| Formula | Case | Method | Remark | Result |
|---|---|---|---|---|
| gas-phase addition Mo((CH3)3CN)2(N(CH3)2)2 + H2O → Mo((CH3)3CNH)((CH3)3CN)(N(CH3)2)2(OH) | - | transition-state theory with Eckart tunneling on PBE0-D3(BJ)//ωB97X-D3(BJ) | not checked against measurements; may be far slower at low pressure | log₁₀ of the second-order rate constant (cm³ molecule⁻¹ s⁻¹) in the infinite-pressure limit at 100 °C -21.4; log₁₀ of the second-order rate constant (cm³ molecule⁻¹ s⁻¹) in the infinite-pressure limit at 200 °C -20.1; log₁₀ of the second-order rate constant (cm³ molecule⁻¹ s⁻¹) in the infinite-pressure limit at 300 °C -19.1; log₁₀ of the second-order rate constant (cm³ molecule⁻¹ s⁻¹) in the infinite-pressure limit at 400 °C -18.4 |
| amorphous Al₂O₃ with 7.2 OH per 100 Å² of surface | reaction O-H* + Hf(NMe2)4 → O-Hf(NMe2)3* + HNMe2 (Hf(NMe2)4 = tetrakis(dimethylamido)hafnium) at a full inhibitor layer of ethanol (bound by EtOH + OH* → C2H5O* + H2O; 5.4 per nm²), in-plane cell area 1.11 nm² | HSE06-D3(BJ)//r²SCAN+rVV10 | not checked against measurements; a surface atom is drawn up, over an unknown barrier; from a constrained structure, not a true saddle; one patch of a glass that a learned potential made; the slab has a lower form; the top may be a constrained point on the way into the layer | ΔE_TS (vs. separated reactants) 0.70 eV |